Calculated properties

[Mg(C2H3O2)(OH)(H2O)4] in aqueous solution, octahedral, singlet, ligand bound by 1 carboxyl O; ligand, in any protonation state: acetate; B3LYP-D4/C-PCM with 12 explicit outer waters; Mg–O(ligand carboxyl) bond distance (mean) 2.085 Å; Mg–O(H) bond length (avg.) 2.042 Å; mean bond length ⟨Mg–Ow⟩ 2.123 Å; number of hydrogen bonds accepted from the solute by outer-shell water molecules 7; nHB accepted from outer-shell waters 6